DFT results

| formula | case | theory | remark | Hf 4f7/2 BE (vs. E_vac of the adsorbate-free surface, one-point calibration to experiment) [eV] |
|---|---|---|---|---|
| clean (-111)-oriented monoclinic HfO2 surface | surface Hf atom (bonded to 6 O, and to O of the adsorbate; 1.3 Å below the adsorbate-free surface's top heavy atom; one of 2 alike) beside intact adsorbed HCOOH, areal coverage of 0.76 per square nanometer | HSE06 ΔSCF on r2SCAN+rVV10 geometries | its lab check passed, but had no case like this; its calibration, in a metal, may not carry over; at best metastable, as a reacted form is lower; less sure for a transition metal in a compound | 21.61 |